MACE-MPA-0 (machine-learned potential) predicts that Ru_Sc^{0} (site 3 of 3) in Sc5TiRu6 (No. 65) (36-atom cell, from the pure elements) has a formation enthalpy of 1.74 eV. GGA-PBEsol predicts that O_i^{0} in BaSr2O (No. 227) (32-atom cell, from the pure elements) (remark: doubtful) has a formation enthalpy of -5.17 eV. BEEF-vdW predicts that Va_Sb^{0} in Ti5GaSb2 (No. 140) (32-atom cell, from the pure elements) (remark: doubtful: it includes the strain energy of another functional's geometry) has a formation enthalpy of 3.48 eV. r²SCAN predicts that F_i^{0} in RbBeCl3 (No. 36) (30-atom cell, from the pure elements) has a formation enthalpy of -1.32 eV. TM predicts that a neutral S-on-Mo antisite (next to 4 S and 2 Se) in Nb2Mo3S7Se3 (Cm) (45-atom cell, from the pure elements) (remark: doubtful: it includes the strain energy of another functional's geometry) has a formation enthalpy of 4.89 eV. PET-OMAD-S (machine-learned potential) predicts that a neutral Ta-on-Ti antisite (next to 6 Ta, 4 Ti and 4 W) in Ti5Ta5W2 (C2/m) (36-atom cell, from the pure elements) has a formation enthalpy of -0.11 eV. r²SCAN gives Va_Cr^{0} (site 2 of 3) in Ta3VCr7Al (No. 156) (36-atom cell, from the pure elements) a formation enthalpy of 2.78 eV. r²SCAN gives Va_Ge^{0} in La3CrAl3Ge2 (No. 157) (27-atom cell, from the pure elements) (remark: doubtful) a formation enthalpy of 2.28 eV.